First-principles data

When the recoil ejection of Ga from the surface of bare GaAs(110) surface (kick 25° from the outward normal at a random open azimuth to the Ga atom, which has 3 Ga-As bonds to the surface and lies 0.66 Å below the highest atom, 1.35 nm² cell at 0 K, one trajectory after a recoil of 6.752 eV) is calculated with r²SCAN molecular dynamics, the kinetic energy of the Ga along the normal (at 128.36 fs) is 1.36 eV, the kinetic energy of the Ga along the normal (at 154.63 fs) is 1.03 eV and the kinetic energy of the Ga along the normal (at 188.46 fs) is 0.83 eV.